Simulation summary

Compound; Case; Method; Net number of unpaired spins (2.4 Å apart)
an isolated pair of neutral Li and In atoms; lowest electronic state found, spin-unrestricted; scalar-relativistic r2SCAN; 2